First-principles data

| crystal | system | functional | remark | breaking C-H bond distance at the TS [Å] | rigid-slab imaginary frequency at the first-order saddle point, given as a positive number [cm⁻¹] | net Bader charge of the adsorbate at the transition state [e] | ZPE difference between transition state and initial state [eV] |
|---|---|---|---|---|---|---|---|
| CH dissociation (CH* → C* + H*) on Rh(211) with atomic carbon preadsorbed at 5.6 nm⁻² | lateral cell area: 1.07 nm² | rev-vdW-DF2 | the layer has a lower arrangement that the search missed; the surface itself rearranges; counts from the reactant's rearranged layer | 1.59 | 860 | -0.33 | -0.13 |
| reaction Ir(acac)3* → Ir(CH₃C(O)CC(CH₃)O)(acac)2* + H* on Ir(211) precovered with 5.5 CO per nm² | 1.82 nm² cell, acac: acetylacetonate | rev-vdW-DF2 | - | 1.58 | 798 | -0.16 | -0.18 |